{"formula": "freestanding (001)-oriented HfO2 thin film 6 cation layers thick, cut from the ferroelectric orthorhombic Pca2_1 phase", "case": "c-axis polarization, per 26 Å² cell: 1 extra Cl⁻ on the positive side, 1 extra H⁺ on the negative side", "xc": "r2SCAN+rVV10", "remark": "not checked against measurements", "surface stress along the cell's 5.01 Å edge (positive if tensile) [N/m]": 0.93, "surface stress perpendicular to the cell's 5.01 Å edge (positive if tensile) [N/m]": -1.71, "magnitude of the shear surface stress along the cell's 5.01 Å edge [N/m]": 1.08}